Simulation summary

optB88-vdW run on Pt5Au (P4/mmm), +2.4% biaxial strain in the (001) plane (remark: doubtful) finished: E_strained − E_unstrained = 7.014 meV/atom
GGA-PBEsol run on gurimite (barium orthovanadate), +0.75% uniaxial strain along [1-100] finished: E_strained − E_unstrained = 0.209 meV/atom, σ (uniaxial, tension positive) = 0.576 GPa
PET-OMat-S (machine-learned potential) run on MgPb2SSe2 (Imm2), +0.75% uniaxial strain along [100] finished: E_strained − E_unstrained = 0.285 meV/atom, σ (uniaxial, tension positive) = 0.469 GPa
PBEsol+D3(BJ) run on Al2GaP2As (I-4m2), +4.5% biaxial strain in the (001) plane, other dimensions held finished: E_strained − E_unstrained = 45.81 meV/atom, average in-plane normal stress (+ tensile, − compressive) = 7.184 GPa
r²SCAN run on GaIn2AsSb2 (P3m1), -0.75% biaxial strain in the (0001) plane finished: E_strained − E_unstrained = 1.185 meV/atom, average in-plane normal stress (+ tensile, − compressive) = -0.831 GPa
rigid-ion Morse (force field) run on TiZn6O8 (Fm-3m), -0.75% uniaxial strain along [111] finished: E_strained − E_unstrained = 0.459 meV/atom, σ (uniaxial, tension positive) = -1.977 GPa
bond-order (force field) run on ordered Cd0.5Zn0.5Te (Pmm2), +1% biaxial strain in the (001) plane finished: E_strained − E_unstrained = 1.055 meV/atom, average in-plane normal stress (+ tensile, − compressive) = 0.550 GPa
r²SCAN run on Zn3CaSeTe3 (R3m), +1.6% biaxial strain in the (0001) plane, other dimensions held finished: E_strained − E_unstrained = 4.814 meV/atom, average in-plane normal stress (+ tensile, − compressive) = 1.531 GPa
r²SCAN run on AlLaLi2O4 (I-42m), +0.8% biaxial strain in the (110) plane finished: E_strained − E_unstrained = 0.799 meV/atom, average in-plane normal stress (+ tensile, − compressive) = 1.404 GPa
SevenNet-l3i5+D3(BJ) (machine-learned potential) run on CdAg2SiSe4 (I-42m), -0.5% uniaxial strain along [001] finished: E_strained − E_unstrained = 0.048 meV/atom, σ (uniaxial, tension positive) = -0.115 GPa
r²SCAN+D3(BJ) run on BiN2F5 (Immm), +1.2% shear strain between [010] and [100] finished: E_strained − E_unstrained = 0.049 meV/atom, shear stress τ = 0.075 GPa
PET-OMat-S (machine-learned potential) run on Mg2Sc2MoWO8 (C2/m), -1.5% uniaxial strain along [010] (remark: not the ground state; doubtful: it relaxed to a cell whose proportions differ from the given one's by over 8%) finished: E_strained − E_unstrained = 1.723 meV/atom, σ (uniaxial, tension positive) = -2.803 GPa
rev-vdW-DF2 run on AuAg2Na3F6 (C2/m), -0.8% biaxial strain in the (001) plane finished: E_strained − E_unstrained = 0.210 meV/atom, average in-plane normal stress (+ tensile, − compressive) = -0.363 GPa
r²SCAN+D3(BJ) run on α-mercury sulfide, +3% biaxial strain in the (0001) plane finished: E_strained − E_unstrained = 4.316 meV/atom, average in-plane normal stress (+ tensile, − compressive) = 0.943 GPa
GFN1-xTB (tight binding) run on carbon (R-3m), +1.2% shear strain between [1-100] and [0001] finished: E_strained − E_unstrained = -0.005 meV/atom, shear stress τ = -0.007 GPa
SCAN+rVV10 run on Cs2SiS3 (C2/m), -2.25% uniaxial strain along [010] finished: E_strained − E_unstrained = 2.280 meV/atom, σ (uniaxial, tension positive) = -1.017 GPa
GGA-PBEsol run on ordered Al0.75In0.25Se (Pm-3m), -0.8% uniaxial strain along [110] finished: E_strained − E_unstrained = 0.177 meV/atom, σ (uniaxial, tension positive) = -0.321 GPa
SevenNet-l3i5 (machine-learned potential) run on Pb2Ti3O8 (C2/m), +1.5% biaxial strain in the (010) plane, other dimensions held finished: E_strained − E_unstrained = 3.191 meV/atom, average in-plane normal stress (+ tensile, − compressive) = 2.259 GPa
r²SCAN run on AlVO4 (F-43m), +1% biaxial strain in the (001) plane finished: E_strained − E_unstrained = 1.000 meV/atom, average in-plane normal stress (+ tensile, − compressive) = 0.769 GPa
r²SCAN run on Al2Ca3Te6 (R3), -1% biaxial strain in the (0001) plane (remark: doubtful: it relaxed to a cell whose proportions differ from the given one's by over 8%) finished: E_strained − E_unstrained = 0.227 meV/atom, average in-plane normal stress (+ tensile, − compressive) = 0.513 GPa
r²SCAN+D4 run on ordered Ba0.5Sr0.5O2 (Cmmm), +1% biaxial strain in the (100) plane, other dimensions held finished: E_strained − E_unstrained = 1.810 meV/atom, average in-plane normal stress (+ tensile, − compressive) = 1.836 GPa
r²SCAN run on hexagonal close-packed ruthenium, -3% uniaxial strain along [11-20] (remark: doubtful) finished: E_strained − E_unstrained = 21.95 meV/atom
GGA-PBEsol run on Ga4AlP2As3 (R3m), +3% biaxial strain in the (0001) plane, other dimensions held finished: E_strained − E_unstrained = 21.51 meV/atom, average in-plane normal stress (+ tensile, − compressive) = 4.945 GPa
r²SCAN+D3(BJ)-ATM run on Cs2AgBiCl6 double perovskite (Fm-3m), -1.6% biaxial strain in the (001) plane finished: E_strained − E_unstrained = 2.982 meV/atom, average in-plane normal stress (+ tensile, − compressive) = -1.009 GPa